Calculated properties

ZnMgSeS in P3m1, #156, temperature: 300, mass of: Mg, mass: 112.3 by Boltzmann equation in r2SCAN+rVV10, with Mg's mass set to 112.3 => directionally averaged κL at 300 K from the r2SCAN phonon BTE with one element's mass altered 16.00 W/(m·K), phonon thermal conductivity κph in the highest-κ direction at 300 K, from the Boltzmann equation with r2SCAN and a modified mass for one element 17.20 W/(m·K), minimum over directions of the lattice thermal conductivity κl at 300 K from r2SCAN Boltzmann transport with mass substitution on one element 13.61 W/(m·K), κL,max/κL,min at 300 K (r²SCAN, BTE, mass of one element modified) 1.26, direction-averaged κL at 300 K without isotope scattering (r2SCAN phonon BTE, modified atomic mass for one element) 17.24 W/(m·K), mean relative phonon linewidth at 300 K (BTE, r2SCAN, one element's mass changed) 1.03 %
CdInAlTe4 in I-4, temperature: 900, carriers: electrons, doping: 19 by strained cells' stresses (r2SCAN+rVV10) => P-wave modulus (AMSET input) 54 GPa
Sb3O4F in P2/c, #13, (100)-oriented surface by DFT-r2SCAN => surface energy σ 0.21 J/m^2
Lu2BaO4 in Pnma, #62, temperature: 300, grain: 20, mass of: Ba, mass: 40.1 by Boltzmann equation in r2SCAN, with Ba's mass set to 40.1 => directionally averaged κL at 300 K from the r2SCAN phonon BTE with one element's mass altered 7.08 W/(m·K), phonon thermal conductivity κph in the highest-κ direction at 300 K, from the Boltzmann equation with r2SCAN and a modified mass for one element 11.69 W/(m·K), minimum over directions of the lattice thermal conductivity κl at 300 K from r2SCAN Boltzmann transport with mass substitution on one element 4.28 W/(m·K), κL,max/κL,min at 300 K (r²SCAN, BTE, mass of one element modified) 2.73, direction-averaged κL at 300 K without isotope scattering (r2SCAN phonon BTE, modified atomic mass for one element) 7.09 W/(m·K), mean relative phonon linewidth at 300 K (BTE, r2SCAN, one element's mass changed) 2.00 %
IrFe5 in P-3m1, #164 by DFT-r2SCAN => V/N 12.4 Å3/atom
Co3Fe8 in C2/m, #12 by DFT-r2SCAN => net magnetization 2.46 μ_B/atom
V2Ni2SrO8 in I41cd, #110 by r2SCAN+DMFT at 600 K with no U on the anions => DMFT absorption onset (α = 5 μm⁻¹) in the insulating state 3.0 eV, DMFT-calculated solar absorptivity at a film thickness of 200 nm 4.9 %, absorption coefficient at a wavelength of 633 nm from dynamical mean-field theory 0.0 per μm, R(633 nm) from DMFT 15 %, paramagnetic band gap in the DMFT optical calculation 3.0 eV
Zn2CdS3 in Cc, #9 by DFT-r2SCAN => V/N 21.3 Å3/atom
NiCu2TeO6 in I212121, #24 by r2SCAN+U, from the elastic constants => longitudinal sound velocity vl (polycrystalline average) 6.38 km/s, polycrystalline transverse sound velocity 3.25 km/s, elastic Debye temperature 487 K
rosiaite-type lead metaantimonate, wavelength: 589 by HSE06 with independent particles, at 589 nm => refractive index n at 589 nm from the HSE06 band structure (below the direct band gap) 1.99, HSE06 birefringence at 589 nm (if below the direct band gap) 0.000
Heusler ScPd2In in Fm-3m by DFT-PBEsol => formation energy per atom -0.86 eV atom⁻¹
Au7Pd3Li2 in Fmmm, #69 by DFT-r2SCAN => V/N 16.1 Å3/atom